crystal; space group; case; method; remark; result
PbCN2; P6_3/mmc; -; HSEsol; -; theoretical E_g^dir 2.873 eV
calcium zinc silicide CaZnSi; P6_3/mmc; (0001) biaxial strain, ε = -2.25%; HSE06 hybrid DFT; -; electronic DOS in a window of about ±0.2 eV centered on the Fermi energy 0.150 states/eV per atom
AgAu2InBi2 intermetallic; P-4m2; -; DFT (PBEsol); -; formation energy per atom -0.02 eV per atom
PbSiC3; R3m; -; SevenNet-0 (machine-learned potential); doubtful: it includes the strain energy of another functional's geometry; formation energy per atom 1.19 eV per atom
calcium nitride CaN6; Fddd; (100) biaxial strain, ε = -2.4%; DFT (PBEsol); -; mean atomic volume 12.6 Å³/atom
IrCo6Pt intermetallic; P-6m2; -; r2SCAN+rVV10; -; mean atomic volume 11.8 Å³/atom
BaSiN2; I-42d; -; DFT (PBEsol); -; elastic-constant Debye temperature T_D 390.4 K
Ba2MnZnO2SeS; P3m1; -; HSE06 hybrid DFT; -; magnetic moment 0.62 Bohr magnetons per atom
molybdenum sulfide MoS2; Pa-3; at 2 GPa; r2SCAN meta-GGA; -; "electronic DOS in a window of about ±0.4 eV centered on the Fermi energy 0.150 states/eV per atom; maximum local spin moment 2.087 μB"
PdAgGa2 intermetallic; P4/mmm; in the unit cell of PdCuGa2; HSE06 hybrid DFT; -; "electronic DOS in a window of about ±0.2 eV centered on the Fermi energy 0.172 states/eV per atom; average electron speed at the Fermi level 13.97 10⁵ m/s"
CdGaSbS; R3m; -; HSE06 hybrid DFT; -; theoretical E_g^dir 0.880 eV
SiO2; Cc; -0.75% biaxial strain in the (001) plane; r2SCAN meta-GGA; -; "total energy per atom referenced to zero strain 0.598 meV/atom; ⟨σ_∥⟩ (tension positive) -0.487 GPa"
NbWCoCu intermetallic; Pmm2; -; PET-OMat-S (machine-learned potential); -; mean atomic volume 14.1 Å³/atom
gadolinium potassium selenide GdKSe2; R-3m; -; DFT (PBEsol); -; "crystal density 5.118 g/cm3; average nearest-neighbour interatomic distance 2.982 Å; lattice parameter a 4.193 Å; length of lattice vector c 22.65 Å; average distance from the K site to its 6 nearest neighbors 3.277 Å"
Ga2Al2NSb3; P3m1; -; r2SCAN meta-GGA; -; theoretical electronic band gap 0.00 eV
MnRh2In intermetallic; P4/mmm; (001) biaxial strain, ε = -1%; DFT (PBEsol); -; mean atomic volume 14.7 Å³/atom